When a La_Ba center in tetragonal BaNi2P4 (1 out of 4) is calculated with MACE-MPA-0 (machine-learned potential), the energy of substitution is -0.3 eV.